{"compound": "pristine W(110)", "system": "(cyclopentadienyl)tris(dimethylamido)hafnium adsorbed on a full inhibitor layer of trimethylamine (bound by NMe3 → C3H8N* + ½ H2; 3.4 per nm²), lateral cell area: 1.48 nm²", "method": "r2SCAN+rVV10", "remark": "not checked against measurements", "molecular adsorption energy, E(surface + molecule) − E(surface) − E(molecule) [eV]": -0.77}
{"compound": "gas-phase reaction Zn(acac)2(NCMe) → Zn(acac)2 + MeCN", "system": "NCMe: acetonitrile, acac: acetylacetonato", "method": "ωB97M(2)//PBE0-D3(BJ)", "remark": "not checked against measurements; a ligand is only loosely held", "bond dissociation energy at 298 K (as an enthalpy) [kJ mol⁻¹]": 21.3}
{"compound": "polar orthorhombic HfO2", "space_group": "Pca21", "system": "oxygen divacancy, charge +1, spin 1/2, on the O site with 3 Hf at a mean 2.10 Å and the O site with 4 Hf at a mean 2.18 Å, about C1 symmetry, nucleus: Hf with 6 O at 2.04 to 2.22 Å, 6.5 Å from the atom with the most spin", "method": "r2SCAN on HSE06 geometries", "remark": "hardly checked against measurements for such a metal; the electron may be partly the host's own; the orbital term is left out, and may be large; the isotropic part lacks core polarization", "¹⁷⁷Hf Fermi contact hyperfine interaction [MHz]": 56.8, "¹⁷⁷Hf anisotropic hyperfine parameter b (A∥ = a + 2b) [MHz]": 5.61}
{"compound": "In-La co-doped wurtzite AlN with 8.33% In and 8.33% La on the cation sites", "system": "stress-free, Al40In4La4N48 SQS supercell, one configuration", "method": "hybrid DFT (HSE06)", "remark": "the same calculation in r2SCAN+rVV10 missed its lab check", "thickness coupling coefficient kt² [%]": 6.1}
{"compound": "2×1-reconstructed Si(001) with unrebonded SB steps, otherwise H-terminated", "system": "reaction SiH2CH3* + H* → SiH2* + CH4(g) (elimination from an adsorbed fragment; the group's CH3 leaves with the other site's H) at two neighbouring atoms of a step's edge (Si-SiH2CH3 and Si-H), 4.73 nm² slab cell", "method": "r2SCAN+rVV10", "ΔZPE‡ [eV]": -0.07}
{"compound": "clean NiSi(010) (Pnma setting, b the shortest axis)", "system": "C atom (bonded to 2 H, C and S) of intact adsorbed EtSH, surface coverage 0.89 nm⁻²", "method": "RPBE ΔSCF on r2SCAN+rVV10 geometries", "remark": "its lab check passed, but had no case like this; the thin slab distorts; the surface is metastable, as it has a lower form; at best metastable, as a reacted form is lower", "C 1s core-electron binding energy (CEBE) from EF on a scale anchored to one measured line [eV]": 285.52}
{"compound": "gaseous AlBr3(NHMe2)⁺", "system": "doublet, cation of: tribromo(dimethylamine)aluminium", "method": "ωB97X-D3(BJ)", "Hirshfeld atomic charge of Al [e]": 0.41, "min. signed Hirshfeld charge on one Br atom [e]": -0.09, "most positive Br net atomic charge by Hirshfeld partitioning [e]": 0.10, "Hirshfeld charge on the dimethylamine ligand [e]": 0.48, "spin population (Hirshfeld) of the aluminum atom": 0.01, "lowest Hirshfeld spin population among the bromine atoms": 0.00}
{"compound": "a-InGaZnO (In:Ga:Zn = 1:3:2)", "system": "O atom (bonded to 1 In, 1 Ga and 1 Zn at 1.85 to 2.05 Å), quenched sample no. 4, free of defects", "method": "r2SCAN with semicore states", "remark": "such values missed their lab check; a learned potential made the glass", "¹⁷O quadrupolar coupling constant C_Q [MHz]": 5.81}
{"compound": "YRh5", "space_group": "P6/mmm", "system": "r2SCAN structure", "method": "LAK", "ρλ along the a axis at constant λ [×10⁻¹⁶ Ω m²]": 8.73, "ρ₀λ product along c (constant mean free path approximation) [×10⁻¹⁶ Ω m²]": 5.45, "product of bulk resistivity and electron mean free path ρ0λ (constant λ, conductivity averaged over directions) [×10⁻¹⁶ Ω m²]": 7.27}
{"compound": "an O vacancy in amorphous In-Zn oxide (In:Zn = 2:1)", "system": "mean over samples", "method": "r2SCAN + transition-state theory", "remark": "a learned potential made the glass; not checked against measurements", "activation energy Ea for diffusion of the defect with charge +2 between 100 and 400 °C [eV]": 1.09}
{"compound": "Al-terminated CsCl-type NiAl(111) roughened by 0.5 monolayer of its own atoms on random lattice sites", "system": "ensemble average over 2 supercells, each 128 Å² in surface area", "method": "PBEsol + Boltzmann transport", "remark": "the same calculation in r2SCAN missed its lab check on pure metals", "1 - p (0 for a specular surface)": 0.779, "surface-scattering contribution to the resistivity–thickness product per surface, thick-film limit [μΩ cm nm]": 12.19}
{"compound": "benzotriazole adsorbed on bare Ru(0001)", "system": "molecular adsorption, coverage 0.99 nm⁻²", "method": "r2SCAN+rVV10", "shortest bond length between an N atom of the adsorbate and an Ru atom of the surface [Å]": 2.11, "shortest bond length between an C atom of the adsorbate and an Ru atom of the surface [Å]": 2.19, "largest N-N bond length change, adsorbed minus free molecule [Å]": 0.139, "largest C-C bond length change, adsorbed minus free molecule [Å]": 0.090, "largest C-N bond length change upon adsorption [Å]": 0.064}
{"compound": "wurtzite Al0.67Sc0.33N alloyed with La at 8.33% of the cation sites", "system": "unstressed, one Al28Sc16La4N48 SQS, uniform polarity inversion across the flat-layer hexagonal state", "method": "r2SCAN+rVV10", "remark": "not checked against measurements", "polarization switching barrier [meV per formula unit]": 151.6, "energy difference between the reversed and initial states at fixed dopant positions [meV per formula unit]": 11.4, "Ps along c (ΔP/2) [μC/cm²]": 104.3}
{"compound": "a-InGaZnO (In:Ga:Zn = 1:1:2)", "system": "O atom (bonded to 2 In and 2 Zn; 3.91 Å from the defect) at an O vacancy holding two H (charge 0; as two H on metals; the missing O was bonded to 1 In, 1 Ga and 2 Zn; nearest metals In at 1.9 Å, Zn at 2.4 Å, Zn at 2.4 Å, Ga at 2.7 Å and Zn at 3.4 Å)", "method": "DFT (r2SCAN)", "remark": "not checked against measurements; a learned potential made the glass; includes a lasting rearrangement of the glass; with the core hole its sign may differ", "O 1s binding energy shift in the initial-state approximation, relative to the O mean in the pristine film [eV]": 0.10, "initial-state ΔBE(O 1s) vs. the same atom without the defect [eV]": 0.06}
{"compound": "gas-phase dissociation GaBr3(NHMe2) → GaBr2(NHMe2) + Br", "method": "r2SCAN-D4//ωB97X-D3(BJ)", "remark": "not checked against measurements", "bond dissociation energy (BDE) at 0 K [eV]": 3.83}
{"compound": "cyclo[CH(SiCl2)CHCHCHCH]* decomposition to adsorbed cyclopentadienyl and SiCl2* over Si-terminated tetragonal MoSi2(112)", "method": "harmonic transition-state theory on optB88-vdW//rev-vdW-DF2", "remark": "the same calculation in rev-vdW-DF2 missed its lab check on barriers; the surface itself rearranges", "log10(k1/s⁻¹), forward step, T = 200 °C": 0.8, "log10(k1/s⁻¹), forward step, T = 300 °C": 3.1, "log10(k1/s⁻¹), forward step, T = 400 °C": 4.7, "common logarithm of the rate constant of the back reaction in s⁻¹ per site, at 300 °C and unit coverages": 6.9}
{"compound": "reaction Rh(acac)3* → Rh(CH3C(O)CHC(CH2)O)(acac)2* + H* on Rh(111) precovered with 15.9 Si per nm²", "system": "1.57 nm² cell, acac: acetylacetonate", "method": "RPBE//rev-vdW-DF2", "remark": "it binds differently on the clean surface; the clean surface's cell may differ in width", "TS energy shift, covered minus clean surface, gas-referenced [eV]": 0.67}
{"compound": "reaction B(SiCl3)Cl2(g) + e⁻ → BCl2⁺(g) + SiCl3⁻(g) + e⁻", "method": "ωB97M-V//ωB97X-D3(BJ)", "remark": "not checked against measurements", "thermochemical onset at 0 K [eV]": 8.00}
{"compound": "TiO2 (rutile) (302)[010] STGB", "method": "hybrid DFT (HSE06)", "remark": "not checked against measurements; may depend on the cell's size; a lower structure may exist; the boundary is a wide layer", "excess energy of the grain boundary per unit area [J m-2]": 1.118}
{"compound": "amorphous In-Ga-Zn oxide (In:Ga:Zn = 2:2:1)", "system": "O atom (neighbours Ga at 1.87 Å (which has 4 O), Ga at 1.87 Å (5 O), Ga at 1.90 Å (5 O)), defect-free, quenched sample 2, 1 eV broadening, energy scale calibrated to ZnO's measured peak", "method": "r2SCAN with a full core hole", "remark": "not checked against measurements; a learned potential made the glass", "absolute height of the 1st of 2 peaks in the oxygen K-edge absorption spectrum [Mb]": 1.45, "O K-edge absorption cross section at the 2nd of 2 peaks [Mb]": 1.29}
{"compound": "P21/c-phase ZrO2 with 3.12% of the cation sites taken by Sc and 1.56% of the anion sites taken by Cl", "system": "stress-free, Zr31ScO63Cl SQS supercell, one configuration", "method": "DFT-LDA", "mean strain-clamped static permittivity, electronic plus ionic": 19.9, "smallest eigenvalue of the static εr tensor at zero strain change": 16.2, "intermediate principal static κ at fixed strain": 20.7, "largest principal static dielectric constant at fixed strain": 22.6}
{"compound": "amorphous SiO2 with 4.1 OH per nm²", "system": "surface O atom (bonded to Si, and to Ta of the adsorbate; level with the adsorbate-free surface's top heavy atom; one of 2 alike) beside the adsorbed product of the step O-H* + O-TaCl4* → (O)2TaCl3* + HCl (earlier: TaCl5 binds at O-H and loses Cl as HCl), coverage 0.69 per nm²", "method": "HSE06 ΔSCF on r2SCAN+rVV10 geometries", "remark": "its lab check passed, but had no case like this; one small patch, and a learned potential made the glass; the surface is metastable, as it has a lower form; the product may have lower forms", "binding energy Eb of the oxygen 1s level with respect to the vacuum level of the surface without adsorbates (calibrated to one measured line) [eV]": 537.64, "O 1s binding energy shift relative to the substrate peak [eV]": -0.53}
{"compound": "a Si dangling bond (backed by two C and one N) near the interface of nitrided SiO2 on 4H-SiC(11-20)", "system": "0.6 Å into the 4H-SiC from interface 1, total charge 0, reaction: Si-H + H′2 → Si-H′ + HH′", "method": "r2SCAN+rVV10", "remark": "one path at one site in one model; an end point may not be fully relaxed; the same calculation in HSE06 missed its lab check", "initial state (IS) energy with the noninteracting neutral passivated defect and H2 gas molecule as the reference [eV]": 0.37, "energy at the top of the reaction barrier, taking the isolated uncharged passivated site plus H2 in vacuum as zero [eV]": 2.46, "product-state energy referenced to the isolated neutral passivated defect and gaseous H2 [eV]": 0.70}
{"compound": "gas-phase dissociation WCl5(PMe3) → WCl5 + PMe3", "method": "ωB97M-V//ωB97X-D3(BJ)", "remark": "not checked against measurements", "bond dissociation energy (BDE) at 0 K [eV]": 1.53}
{"compound": "the gas-phase reaction GaMe3 + H2S → GaMe2(SH) + CH4", "method": "transition-state theory on ωB97M-V//PBE0-D3(BJ)", "remark": "not checked against measurements; the barrier from the reactants' complex may be much higher", "log10 of the reaction frequency per molecule (s⁻¹) in 100 Pa of co-reactant at 200 °C": -3.5, "log10 of the reaction frequency per molecule (s⁻¹) in 100 Pa of co-reactant at 300 °C": -2.4, "log10 of the reaction frequency per molecule (s⁻¹) in 100 Pa of co-reactant at 400 °C": -1.6}
{"compound": "an extra Al atom in amorphous MgSiO3", "system": "charge 0, mean over cells", "method": "DFT (r2SCAN)", "remark": "a learned potential made the glass", "Bader charge of Al at the transition state of migration [e]": 1.31, "total magnetic moment at the transition state of migration [μB]": 1, "closest-atom distance from Al in the transition-state configuration for migration [Å]": 1.85, "strain energy of the amorphous host at the migration saddle point [eV]": 5.99}
{"compound": "amorphous In-Ga-Zn oxide (In:Ga:Zn = 5:1:3)", "system": "In atom (bonded to 4 O; to 5 O without the defect; 2.49 Å from the defect) at an O vacancy (charge +2; the missing O was bonded to 4 In; nearest metals In at 2.1 Å, In at 2.4 Å, In at 2.5 Å, In at 2.6 Å and Zn at 3.7 Å)", "method": "HSE06 on r2SCAN geometries", "remark": "such values missed their lab check, which had only other elements; a learned potential made the glass", "¹¹⁵In NMR quadrupolar coupling parameter C_Q [MHz]": 325}
{"compound": "amorphous InGaZnO4", "system": "O atom (bonded to 3 In and 1 Zn; 3.82 Å from the defect) at interstitial H (charge -1; as H on metal; nearest metals Zn at 1.6 Å, Zn at 1.8 Å, Ga at 2.6 Å, Zn at 2.7 Å and In at 3.2 Å)", "method": "LAK on r2SCAN geometries", "remark": "such values missed their lab check; a learned potential made the glass; usually not the lowest form at this charge; the sign means little, as η is near 1", "¹⁷O quadrupolar coupling constant C_Q [MHz]": 2.11}
{"compound": "cleavage of the Si-O bond in the HSQ model cluster SiH2(OSiH3)-OSiH3 by aqueous F⁻", "system": "3 additional explicit H₂O, etchant at 1 mol L⁻¹, associative reaction path", "method": "PBE0-D3(BJ)/SMD//B3LYP-D4", "remark": "this method missed its lab check", "ΔGRC relative to isolated reactants (T = 25 °C) [kJ mol⁻¹]": 45.3, "ΔG(separated reactants → intermediate adduct) at 25 °C [kJ mol⁻¹]": 27.6, "relative Gibbs energy of the post-reaction complex (25 °C, separated reactants as zero) [kJ mol⁻¹]": 39.9}
{"compound": "polar orthorhombic (Pca21) Hf0.75Zr0.25O2 with La on 12.5% of the cation sites and compensating vacancies on 3.12% of the O sites", "system": "zero stress, single Hf21Zr7La4O62 SQS, single domain, axis 1 ∥ long axis, axis 3 ∥ P (fluorite reference)", "method": "r2SCAN+rVV10", "remark": "not checked against measurements; functionals disagree widely", "film piezoelectric modulus d33,f under substrate clamping, along c [pm/V]": 1.01}
{"compound": "surface reaction SiH3CH3_ads → CH3_ads + SiH3_ads at the Co/Si-terminated (100) surface of CoSi", "method": "harmonic transition-state theory on rev-vdW-DF2", "remark": "this method missed its lab check on barriers; it probably has a faster way to split", "log10(k1/s⁻¹), forward step, T = 200 °C": 3.6, "log10(k1/s⁻¹), forward step, T = 300 °C": 5.2, "log10(k1/s⁻¹), forward step, T = 400 °C": 6.3, "common logarithm of the rate constant of the back reaction in s⁻¹ per site, at 300 °C and unit coverages": 5.0, "log10 of the reactive sticking coefficient at 300 °C": -0.9}
{"compound": "N vacancy near the interface of SiO2 on the polar faces of GaN", "system": "1.3 Å into the GaN from interface 1, the Ga face, (0001), of GaN against SiO2, total charge +2, reaction: H in the N vacancy → the vacancy + H on a nearby anion", "method": "r2SCAN + harmonic transition-state theory", "remark": "one path at one site in one model; only H's modes are counted; no tunnelling; not checked against measurements", "KIE (kH/kD) of the forward reaction at 125 °C": 1.6, "KIE (kH/kD) of the forward reaction at 400 °C": 1.5, "factor by which the reverse reaction is faster with hydrogen than with deuterium at 125 °C": 5.1, "factor by which the reverse reaction is faster with hydrogen than with deuterium at 400 °C": 2.7}